Calculated properties

With DFT-r2SCAN, we obtain for cobalt hydrogencyanamide (CoC2N4H2) (Pnnm) a field gradient Vzz (H) of 3.51 ×10²¹ V/m², a field gradient's asymmetry (H) of 0.09, a quadrupole coupling size (H) of 0.243 MHz and a highest NQR line (H) of 0.188 MHz.
Calculations on Mg3Au2Zn9 (Immm) with DFT-r2SCAN yield a wavelength (dip in reflectance) of 480 nm and a reflectance (dip in reflectance) of 70 %.
Calculations on RhIr intermetallic (R-3m) with DFT-r2SCAN yield an interband ε2 (3 eV) of 16 and an interband ε2 (5 eV) of 4.2.
With DFT-r2SCAN, we obtain for Ti2MnIr intermetallic (P4/mmm) a quadrupole coupling size (Mn) of 23.5 MHz and a highest NQR line (Mn) of 7.05 MHz.
With DFT-HSE06, we obtain for RbCe(SO4)2·H2O (P2_1/c) a computed band gap of 4.8 eV.
With DFT-r2SCAN, we obtain for Mn3Rh4Al intermetallic (Pmmm) a field gradient Vzz (Al) of -0.69 ×10²¹ V/m², a field gradient's asymmetry (Al) of 0.14, a quadrupole coupling size (Al) of 2.43 MHz and a highest NQR line (Al) of 0.726 MHz.
Calculations on K2ZrI2Br4 (C2/m) with r2SCAN+rVV10 yield a quadrupole coupling size (Zr) of 15.8 MHz, a highest NQR line (Zr) of 4.72 MHz, a field gradient Vzz (I) of 19.3 ×10²¹ V/m², a field gradient's asymmetry (I) of 0.07, a quadrupole coupling size (I) of 321 MHz and a highest NQR line (I) of 96.3 MHz.
With DFT-r2SCAN, we obtain for the calcium iron boride Ca2Fe5B4 (Fmmm) a permittivity at 633 nm (ε1) of 5.6 and a permittivity at 633 nm (ε2) of 15.
With DFT-r2SCAN, we obtain for La3Pd3Al intermetallic (Cmcm) a volume of 24 Å³ per atom.
With DFT-r2SCAN, we obtain for Ti6CoGa2 intermetallic (P-62m) a states at the Fermi level of 1.06 per eV per atom.
With DFT-r2SCAN, we obtain for the strontium indium germanide SrIn4Ge2 (Cmmm) a states at the Fermi level per eV per atom of its element (Sr 4d) of 0.33, a states at the Fermi level per eV per atom of its element (In 5s) of 0.19, a states at the Fermi level per eV per atom of its element (In 5p) of 0.23, a states at the Fermi level per eV per atom of its element (Ge 4s) of 0.051 and a states at the Fermi level per eV per atom of its element (Ge 4p) of 0.46.
Calculations on Y4Au3In intermetallic (P4/mmm) with DFT-r2SCAN yield a shear modulus of 32.3 GPa, a Young's modulus of 85.9 GPa, a Poisson ratio of 0.33, a density of 9.19 g/cm³, a hydrostatic bulk modulus of 84.2 GPa and a universal anisotropy index of 0.30.
Calculations on the cesium gold selenide CsAuSe2 (Cmcm) with r2SCAN+rVV10 yield a mean electron effective mass of 0.66 electron masses.
With DFT-r2SCAN, we obtain for La3Au2Sn2 intermetallic (C2/m) a nearest neighbours (Au–Au) of 2.85 Å, a nearest neighbours (Au–Sn) of 2.87 Å and a nearest neighbours (La–Au) of 3.11 Å.
Calculations on C6H18I2N2 (P2_1/c) with DFT-HSE06 yield a computed least direct gap of 5.52 eV, a computed band gap with spin-orbit coupling of 5.27 eV and a computed least direct gap with spin-orbit coupling of 5.27 eV.
With DFT-r2SCAN, we obtain for CoRuRh2Ir4 intermetallic (P2/m) a states at the Fermi level per eV per atom of its element (Co 3d) of 1.05, a states at the Fermi level per eV per atom of its element (Ru 4d) of 1.10, a states at the Fermi level per eV per atom of its element (Rh 4d) of 1.06 and a states at the Fermi level per eV per atom of its element (Ir 5d) of 0.86.